Compound  Space group  Method  Result
NaNd2CuS4  Cmcm  r2SCAN  electron effective mass along the a axis 0.32 mₑ; electron effective mass m_e* along the b direction 0.92 mₑ; electron m* (∥ c) 3.5 mₑ
monoclinic ClHK2O  P21/m, monoclinic  r2SCAN  m_h* (∥ b) 12 mₑ
monoclinic O5SeTl12  C2/m, monoclinic  r²SCAN+rVV10  thallium 6s occupation number per atom 1.6; Tl 6s-band center vs. VBM (occupied states) -4.42 eV; thallium 6p occupation number per atom 1.0; Tl 6p-band center vs. VBM (occupied states) -3.19 eV; oxygen 2p occupation number per atom 4.9; O 2p-band center vs. VBM (occupied states) -2.42 eV
monoclinic Ag2Ga3Mg2  C2/m, monoclinic  r2SCAN  hyperbolic bandwidth 0.00 eV; average imaginary part of the interband relative permittivity (800–2500 nm) 46
tetragonal AuCd3Mg2Sc2  P-4m2, tetragonal  r2SCAN  mean Bader effective charge Q_B of Sc 1.47 e; mean Bader effective charge Q_B of Mg 1.54 e; mean Bader effective charge Q_B of Au -2.16 e; mean Bader effective charge Q_B of Cd -1.29 e
orthorhombic AgRh5Zn6  Immm, orthorhombic  r2SCAN  rhodium 4d occupation number per atom 8.8; DOS-weighted average of E − E_F over occupied Rh 4d states -1.94 eV; silver 4d occupation number per atom 9.8; DOS-weighted average of E − E_F over occupied Ag 4d states -5.23 eV; zinc 3d occupation number per atom 10; DOS-weighted average of E − E_F over occupied Zn 3d states -6.89 eV
CuGaAl  F-43m  r2SCAN  interband imaginary permittivity ε″ at 3 eV 24; interband imaginary permittivity ε″ at 5 eV 5.9
orthorhombic BaFe3Mn3O11  Cmcm, orthorhombic  r²SCAN+U  elastic stiffness C44 85.4 GPa; elastic stiffness C55 77.4 GPa; elastic stiffness C66 91.9 GPa
orthorhombic Ge5Ni6Zr3  Pmmn, orthorhombic  r2SCAN  zirconium 4d occupation number per atom 3.1; DOS-weighted average of E − E_F over occupied Zr 4d states -2.70 eV; nickel 3d occupation number per atom 8.9; DOS-weighted average of E − E_F over occupied Ni 3d states -2.18 eV; germanium 4s occupation number per atom 1.4; DOS-weighted average of E − E_F over occupied Ge 4s states -9.58 eV
monoclinic Pa2O5 (protactinium pentoxide)  C2/c, monoclinic  r²SCAN shifted to the HSE06 gap  direct absorption edge (α = 1 μm⁻¹) 5.42 eV; calculated excess of the optical onset over the energy gap 0.87 eV; direct absorption edge (α = 10 μm⁻¹) 5.59 eV; direct absorption coefficient at 589 nm 0.00 per μm; η_max of an ideal 0.5 μm thick solar cell (direct transitions only) 0.0 %
tetragonal Ga12La2Ru  P4/nbm, tetragonal  r2SCAN  lanthanum 5d occupation number per atom 2.2; DOS-weighted average of E − E_F over occupied La 5d states -2.51 eV; lanthanum 4f occupation number per atom 0.2; DOS-weighted average of E − E_F over occupied La 4f states -1.50 eV; ruthenium 4d occupation number per atom 7.6; DOS-weighted average of E − E_F over occupied Ru 4d states -1.99 eV
triclinic B2BaCrO6  P-1, triclinic  r²SCAN+U  d_NN(B–O) 1.36 Å; d_NN(Cr–O) 1.87 Å; d_NN(Ba–O) 2.74 Å
orthorhombic Cr3Ni2Rh3  Immm, orthorhombic  r2SCAN  largest spin magnetic moment in an atom-centered sphere 2.73 μ_B
tetragonal Co5Fe  P4/mmm, tetragonal  r2SCAN  real relative permittivity (n² − k²) at 633 nm -8.8; dielectric loss factor ε″ at 633 nm wavelength 23
Cu7Si  Fm-3m  r2SCAN  interband imaginary permittivity ε″ at 0.5 eV 138; interband imaginary permittivity ε″ at 0.75 eV 62; interband imaginary permittivity ε″ at 1 eV 63; interband imaginary permittivity ε″ at 1.25 eV 25; interband imaginary permittivity ε″ at 1.5 eV 13; interband imaginary permittivity ε″ at 2 eV 12
rhombohedral Al4AuGdGe2  R-3m, rhombohedral  r2SCAN  PDOS(E_F) of gadolinium 5d orbitals per eV per atom of Gd 0.48; PDOS(E_F) of gadolinium 4f orbitals per eV per atom of Gd 0.045; PDOS(E_F) of gold 5d orbitals per eV per atom of Au 0.023; PDOS(E_F) of aluminum 3p orbitals per eV per atom of Al 0.11; PDOS(E_F) of germanium 4s orbitals per eV per atom of Ge 0.013; PDOS(E_F) of germanium 4p orbitals per eV per atom of Ge 0.12